| compound | functional | nearest-neighbour distance from adsorbate Al to surface Al [angstrom] | shortest interfacial N–Al bond, adsorbate N to surface Al [angstrom] | d(Al–N) in the adsorbate [angstrom] | d(C–N) in the adsorbate [angstrom] |
|---|---|---|---|---|---|
| Al(N(CH3)2) adsorbed on Al-terminated Ni2Al3(10-11) | rev-vdW-DF2 | 2.57 | 2.02 | 2.01 | 1.48 |